Computed values

Task: estimate the CAM-B3LYP result for CuNb13O33 (space group C2/m) (+3% (100) biaxial strain) (remark: doubtful: the k-mesh, or the interpolation on it, may be too coarse).
Answer: calculated minimum vertical band gap 6.159 eV

Q: What does MVS give for ZrTi2N3 (space group I4/mmm)?
A: The electronic DOS in a window of about ±0.2 eV centered on the Fermi energy is 0.377 states/eV per atom.

Task: estimate the HSE06 result for Hf3Zr3GeSi2 (space group P-62m) (+1.5% (11-20) biaxial strain).
Answer: calculated band gap Eg 0.00 eV

Task: estimate the rev-vdW-DF2 result for CuO2 (space group R-3m).
Answer: electronic DOS in a window of about ±0.2 eV centered on the Fermi energy 0.927 states/eV per atom and mean magnitude of the group velocity on the Fermi surface 2.198 10⁵ m/s